FeTiN2 (R-3m)
functional: r²SCAN
formation energy: -1.00 eV per atom